Formula; Space group; Theory; Bulk modulus [GPa]
IrAgIn2; Pmmm; PBEsol; 125
Sr₃S₂Se; P-3m1, No. 164; PET-OMAD-S (machine-learned potential); 48